saddle point for the gas-phase Co(CH2CHCH2)(CO)3 + SiH2I2 → CoI(CO)3 + SiH2ICH2CHCH2 ligand-exchange reaction, on the singlet potential energy surface by ωB97X-D3(BJ) -> Co-C distance (breaking bond) 2.25 Å, Co-C Mayer bond order (breaking bond) 0.80, Si-I distance (breaking bond) 2.78 Å, Si-I Mayer bond order (breaking bond) 0.64, Co-I distance (forming bond) 3.41 Å, Co-I Mayer bond order (forming bond) 0.19